{"compound": "CuAu-type BiNa", "method": "r2SCAN+rVV10", "bulk elastic modulus [GPa]": 34}
{"compound": "Mo3O6W", "space_group": "R3", "method": "r2SCAN+U", "bulk elastic modulus [GPa]": 193}
{"compound": "MoZn3", "space_group": "Pm-3m", "method": "DFT-PBEsol", "bulk elastic modulus [GPa]": 158}
{"compound": "wurtz-kesterite Ag2CdS4Sn", "method": "DFT-r2SCAN", "bulk elastic modulus [GPa]": 56}
{"compound": "LiMo3O8Sc", "space_group": "P6_3mc", "method": "r2SCAN+U", "bulk elastic modulus [GPa]": 172}
{"compound": "P3Se10Tb12", "space_group": "P-1", "method": "DFT-r2SCAN", "bulk elastic modulus [GPa]": 76}
{"compound": "As8BaGa2K3Mn6", "space_group": "P-3m1", "method": "DFT-r2SCAN", "bulk elastic modulus [GPa]": 43}
{"compound": "HfOs4Sc2Ta", "space_group": "P4/mmm", "method": "DFT-r2SCAN", "bulk elastic modulus [GPa]": 229}
{"compound": "HoScZn", "space_group": "Pnma", "method": "DFT-PBEsol", "bulk elastic modulus [GPa]": 64}
{"compound": "Ba3Ga4Zn2", "space_group": "P-62m", "method": "DFT-r2SCAN", "bulk elastic modulus [GPa]": 39}
{"compound": "BeB2O4", "space_group": "I-4", "method": "DFT-r2SCAN", "bulk elastic modulus [GPa]": 227}
{"compound": "Bi3O12PaSr4", "space_group": "P-1", "method": "DFT-r2SCAN", "bulk elastic modulus [GPa]": 120}
{"compound": "CaH6RuSc", "space_group": "F-43m", "method": "DFT-r2SCAN", "bulk elastic modulus [GPa]": 75}
{"compound": "Mg2HgTe3", "space_group": "P31", "method": "DFT-r2SCAN", "bulk elastic modulus [GPa]": 38}
{"compound": "Be3O12Sc2Th3", "space_group": "Ia-3d", "method": "DFT-r2SCAN", "bulk elastic modulus [GPa]": 183}
{"compound": "Ba2FeNdO6", "space_group": "Fm-3m", "method": "r2SCAN+U", "bulk elastic modulus [GPa]": 136}